Computed values

Q: What does DFT-PBEsol give for titanium in fcc copper at the (111)/(-1-15)[1-10] asymmetric tilt boundary (Σ = 9) (one solute atom per 1.00 nm²) (remark: only its sign in r2SCAN was checked against measurements)?
A: The Rice-Wang change in work of separation per solute atom, solute left in its as-cleaved position (negative if embrittling) is 0.59 eV.

Task: estimate the DFT-r2SCAN result for interstitial B at the coincidence interface of C54 TiSi2(001) with Si-terminated 3C-SiC(111) (one solute atom per 0.59 nm², matched at 3:7 surface cells, rotated by 10.7°, SiC strained by 1.6% and 1%, with a the shortest axis and c the longest) (remark: this method missed its lab check; an idealized interface, with no sites tried inside the SiC; a lower, rearranged form isn't counted).
Answer: Rice-Wang change in work of separation per solute atom, solute on the TiSi2 fracture surface (negative if embrittling) -0.31 eV and segregation-induced change in W_sep per unit area (solute staying on the TiSi2 fracture surface) -0.08 J/m^2

Task: estimate the DFT-r2SCAN result for interstitial oxygen at the (221)[1-10] Σ9 symmetric tilt grain boundary of CsCl-type NiAl (one solute atom per 0.74 nm²) (remark: not checked against measurements; the cut leaves faces that lie above the crystal's plain ones).
Answer: Rice-Wang change in work of separation per solute atom, solute at its most stable site on either fracture surface (negative if embrittling) -0.95 eV, change in ideal work of separation per area, solute in its most stable free-surface site on either side -0.21 J/m^2 and ΔE_seg,surf vs interstitial site in bulk NiAl, most stable site on either fracture surface, negative if bound -2.95 eV

Task: estimate the DFT-PBEsol result for Ni at the Mo/β-Si3N4 coincidence phase boundary, (110) plane of Mo against (0001) plane of β-Si3N4 (one solute atom per 1.05 nm², matched at 15:2 surface cells, rotated by 19.5°, Si3N4 strained by 3.6% and 1.5%) (remark: the same calculation in r2SCAN missed its lab check; an idealized interface, with no sites tried inside the Si3N4; the fracture surfaces are metastable).
Answer: ΔW_sep per solute atom (Rice-Wang), solute on the Mo fracture surface, negative for embrittlement 0.84 eV

Task: estimate the RPBE result for Ta solute atom at the [1-10]-axis Σ3 symmetric tilt CSL boundary on the (112) plane of bcc Mo (one solute atom per 0.73 nm²) (remark: only its sign in r2SCAN was checked against measurements).
Answer: Rice-Wang change in work of separation per solute atom, solute at its most stable site on either fracture surface (negative if embrittling) -0.01 eV

Task: estimate the DFT-r2SCAN result for Cl substituting for W at the coincidence interface of tetragonal WSi2(110) with Si-terminated 3C-SiC(111) (one solute atom per 0.71 nm², matched at 4:9 surface cells, rotated by 0.2°, SiC strained by -1.7% and -2.5%) (remark: this method missed its lab check; an idealized interface, with no sites tried inside the SiC; includes a transfer of charge that parted faces wouldn't have).
Answer: Rice-Wang change in work of separation per solute atom, solute on the SiC fracture surface (negative if embrittling) -4.32 eV and segregation-induced change in W_sep per unit area (solute staying on the SiC fracture surface) -0.98 J/m^2

Q: What does DFT-PBEsol give for B-doped Σ3 (111)[1-10] symmetric tilt grain boundary of fcc Ir (one solute atom per 0.77 nm²) (remark: only its sign in r2SCAN was checked against measurements)?
A: The Rice-Wang change in work of separation per solute atom, solute at its most stable site on either fracture surface (negative if embrittling) is -1.30 eV.

Task: estimate the RPBE result for Si at the fcc Rh Σ9 (114)[1-10] symmetric tilt GB (one solute atom per 1.23 nm²) (remark: only its sign in r2SCAN was checked against measurements; the fracture surfaces are metastable).
Answer: Rice-Wang change in work of separation per solute atom, solute at its most stable site on either fracture surface (negative if embrittling) -0.41 eV

Task: estimate the RPBE result for O solute at the Σ5(210)[001] STGB in bcc W (one solute atom per 0.90 nm²) (remark: only its sign in r2SCAN was checked against measurements).
Answer: Rice-Wang change in work of separation per solute atom, solute left in its as-cleaved position (negative if embrittling) -2.26 eV

Task: estimate the DFT-PBEsol result for Cl on the Si site at the (101) twin boundary in C54 TiSi2 (one solute atom per 0.80 nm², with a the shortest axis and c the longest) (remark: not checked against measurements).
Answer: Rice-Wang change in work of separation per solute atom, solute left in its as-cleaved position (negative if embrittling) -3.01 eV

Task: estimate the DFT-r2SCAN result for Cu at the Rh/TiN coincidence phase boundary with (111) planes facing each other and Ti-terminated TiN (one solute atom per 1.00 nm², matched at 16:13 surface cells, rotated by 13.9°, TiN strained by -0.4% and -0.4%) (remark: this method missed its lab check; an idealized interface, with no sites tried inside the TiN; the conductor would break within itself first).
Answer: ΔW_sep per solute atom (Rice-Wang), solute on the Rh fracture surface, negative for embrittlement -0.20 eV and segregation-induced change in ideal work of fracture per unit area, solute ending up on the Rh fracture surface -0.03 J/m^2

Task: estimate the RPBE result for Zn_Al at the (112)[1-10] symmetric tilt grain boundary in θ-CuAl2 (one solute atom per 0.83 nm²) (remark: not checked against measurements; the fracture surfaces are metastable).
Answer: Rice-Wang change in work of separation per solute atom, solute left in its as-cleaved position (negative if embrittling) -0.23 eV

Task: estimate the DFT-r2SCAN result for nickel at the coincidence-lattice interface of copper (111) with the nitrogen-terminated (0001) face of WC-type TaN (one solute atom per 0.66 nm², matched at 4:3 surface cells, rotated by 30°, TaN strained by -0.6% and -0.6%) (remark: this method missed its lab check; an idealized interface, with no sites tried inside the TaN; the fracture surfaces are metastable).
Answer: Rice-Wang change in work of separation per solute atom, solute on the TaN fracture surface (negative if embrittling) 0.15 eV and segregation-induced change in W_sep per unit area (solute staying on the TaN fracture surface) 0.04 J/m^2

Task: estimate the DFT-PBEsol result for Co segregant at the N-terminated Ru(0001)/TiN(111) coincidence interface (one solute atom per 1.01 nm², matched at 16:13 surface cells, rotated by 13.9°, TiN strained by 0.3% and 0.3%) (remark: the same calculation in r2SCAN missed its lab check; an idealized interface, with no sites tried inside the TiN).
Answer: Rice-Wang change in work of separation per solute atom, solute on the TiN fracture surface (negative if embrittling) -0.62 eV

Q: What does DFT-PBEsol give for interstitial F at the Σ9 (221)[1-10] symmetric tilt grain boundary in fluorite CoSi2 (one solute atom per 1.27 nm²) (remark: not checked against measurements)?
A: The Rice-Wang change in work of separation per solute atom, solute at its most stable site on either fracture surface (negative if embrittling) is -2.71 eV.

Task: estimate the RPBE result for S at the (11-21)[1-100] symmetric tilt grain boundary in hcp Ru (one solute atom per 0.84 nm²) (remark: only its sign in r2SCAN was checked against measurements).
Answer: Rice-Wang change in work of separation per solute atom, solute at its most stable site on either fracture surface (negative if embrittling) -3.45 eV

Task: estimate the DFT-PBEsol result for interstitial F at the Σ11 (113)[1-10] symmetric tilt grain boundary in L12 Al3Sc (one solute atom per 1.11 nm²) (remark: not checked against measurements).
Answer: Rice-Wang change in work of separation per solute atom, solute at its most stable site on either fracture surface (negative if embrittling) -1.67 eV

Q: What does DFT-r2SCAN give for Cl substituting for Sc at the coincidence interface of Al3Sc(111) with O-terminated α-quartz SiO2(0001) (one solute atom per 0.87 nm², matched at 3:4 surface cells, rotated by 30°, SiO2 strained by 1.7% and 1.7%) (remark: this method missed its lab check; an idealized interface, with no sites tried inside the SiO2; the partner has distorted; a lower structure may exist; the conductor would break within itself first; the fracture surfaces are metastable; the bare oxygen-rich face may have a lower form)?
A: The Rice-Wang change in work of separation per solute atom, solute on the Al3Sc fracture surface (negative if embrittling) is -1.03 eV and the segregation-induced change in W_sep per unit area (solute staying on the Al3Sc fracture surface) is -0.19 J/m^2.

Task: estimate the DFT-PBEsol result for N at the coincidence interface of Rh(111) with N-terminated wurtzite AlN(000-1) (one solute atom per 0.75 nm², matched at 4:3 surface cells, rotated by 30°, AlN strained by -0.1% and -0.1%) (remark: the same calculation in r2SCAN missed its lab check; an idealized interface, with no sites tried inside the AlN).
Answer: ΔW_sep per solute atom (Rice-Wang), solute on the Rh fracture surface, negative for embrittlement -1.93 eV

Q: What does DFT-PBEsol give for the (211) twin boundary of C11b WSi2 with an interstitial C atom (one solute atom per 0.85 nm²) (remark: not checked against measurements)?
A: The Rice-Wang change in work of separation per solute atom, solute at its most stable site on either fracture surface (negative if embrittling) is -1.18 eV.

Task: estimate the RPBE result for interstitial carbon at the commensurate interface between Ru(0001) and silicon-terminated CoSi2(111) (one solute atom per 0.86 nm², matched at 7:13 surface cells, rotated by 5.2°, Ru strained by 2% and 2%) (remark: the same calculation in r2SCAN missed its lab check; an idealized interface, with no sites tried inside the Ru; the conductor would break within itself first).
Answer: Rice-Wang change in work of separation per solute atom, solute on the CoSi2 fracture surface (negative if embrittling) 1.32 eV

Task: estimate the DFT-PBEsol result for Si substituting for Al at the Σ5 (310)[001] symmetric tilt grain boundary in IrAl with the CsCl structure (one solute atom per 0.85 nm²) (remark: not checked against measurements).
Answer: Rice-Wang change in work of separation per solute atom, solute at its most stable site on either fracture surface (negative if embrittling) -0.55 eV

Q: What does DFT-PBEsol give for sulfur at the coincidence-lattice interface of iridium (111) with the tantalum-terminated (0001) face of WC-type TaN (one solute atom per 1.02 nm², matched at 16:13 surface cells, rotated by 13.9°, TaN strained by 2.7% and 2.7%) (remark: the same calculation in r2SCAN missed its lab check; an idealized interface, with no sites tried inside the TaN; the conductor would break within itself first)?
A: The ΔW_sep per solute atom (Rice-Wang), solute on the Ir fracture surface, negative for embrittlement is -3.76 eV.

Task: estimate the RPBE result for Zr at the Cu/TiN coincidence phase boundary with (111) planes facing each other and N-terminated TiN (one solute atom per 0.66 nm², matched at 4:3 surface cells, rotated by 30°, TiN strained by -2.4% and -2.4%) (remark: the same calculation in r2SCAN missed its lab check; an idealized interface, with no sites tried inside the TiN; the two sides sheared, so it depends on the coverage).
Answer: Rice-Wang change in work of separation per solute atom, solute on the TiN fracture surface (negative if embrittling) -0.97 eV